r²SCAN gives Sr2Rh4GaGe3 (P-4m2) (remark: metallic, and in good metals electrons carry most of the heat) a B/G of 2.71, a P-wave velocity V_P of 4.72 km/s, a shear-wave speed c_s of 2.34 km/s, an average speed of sound of 2.63 km/s, a θ_D of 295 K and a glass limit of κ_lat of 0.74 W m⁻¹ K⁻¹.

r²SCAN predicts that Sr6Ag2Zn (Fmmm) (remark: metallic, and in good metals electrons carry most of the heat) has a B/G of 1.68, a P-wave velocity V_P of 3.03 km/s, a shear-wave speed c_s of 1.75 km/s, an average speed of sound of 1.94 km/s, a θ_D of 172 K and a glass limit of κ_lat of 0.32 W m⁻¹ K⁻¹.

r²SCAN+rVV10 predicts that palladium(II) sulfate (Cc) has a B/G of 1.37, a P-wave velocity V_P of 4.11 km/s, a shear-wave speed c_s of 2.50 km/s, an average speed of sound of 2.76 km/s, a θ_D of 345 K and a glass limit of κ_lat of 0.89 W m⁻¹ K⁻¹.

r²SCAN predicts that Sc4Rh2In5 (P2/m) (remark: metallic, and in good metals electrons carry most of the heat) has a B/G of 2.00, a P-wave velocity V_P of 4.39 km/s, a shear-wave speed c_s of 2.41 km/s, an average speed of sound of 2.68 km/s, a θ_D of 289 K and a glass limit of κ_lat of 0.67 W m⁻¹ K⁻¹.

r²SCAN gives La3PtGa3 (C2/m) (remark: metallic, and in good metals electrons carry most of the heat) a B/G of 3.98, a P-wave velocity V_P of 3.25 km/s, a shear-wave speed c_s of 1.41 km/s, an average speed of sound of 1.59 km/s, a θ_D of 161 K and a glass limit of κ_lat of 0.39 W m⁻¹ K⁻¹.

r²SCAN+U predicts that Zn2CoTa2O8 (C2/c) has a B/G of 2.79, a P-wave velocity V_P of 5.41 km/s, a shear-wave speed c_s of 2.67 km/s, an average speed of sound of 2.99 km/s, a θ_D of 398 K and a glass limit of κ_lat of 1.2 W m⁻¹ K⁻¹.

r²SCAN predicts that SrY3Al8 (P3m1) (remark: metallic, and in good metals electrons carry most of the heat) has a B/G of 1.36, a P-wave velocity V_P of 6.25 km/s, a shear-wave speed c_s of 3.81 km/s, an average speed of sound of 4.21 km/s, a θ_D of 454 K and a glass limit of κ_lat of 1.0 W m⁻¹ K⁻¹.

r²SCAN predicts that CaCuZnGa2 (I-4m2) (remark: metallic, and in good metals electrons carry most of the heat) has a B/G of 2.56, a P-wave velocity V_P of 4.41 km/s, a shear-wave speed c_s of 2.23 km/s, an average speed of sound of 2.50 km/s, a θ_D of 284 K and a glass limit of κ_lat of 0.71 W m⁻¹ K⁻¹.